crystal & system & method & remark & log10 of the site-normalised net rate (s⁻¹) at 150 °C, parallel reactions not considered & log10 of the site-normalised net rate (s⁻¹) at 250 °C, parallel reactions not considered & log10 of the site-normalised net rate (s⁻¹) at 350 °C, parallel reactions not considered & log10 of the site-normalised net rate (s⁻¹) at 450 °C, parallel reactions not considered \\
\hline
methylated a-SiO$_{2}$ (SiOCH model) with 2.8 Si-CH$_{3}$ and 1.4 OH per nm² & reaction O-H* + hexyne → O-(hexyne·H)* (hexyne = 3-hexyne), 1.45 nm² cell, gas at 10 Pa & transition-state theory on r2SCAN+rVV10 & this method missed its lab check on sticking probabilities; one patch of a glass that a learned potential made; the slab may have a lower form & -15.4 & -12.6 & -10.7 & -9.3 \\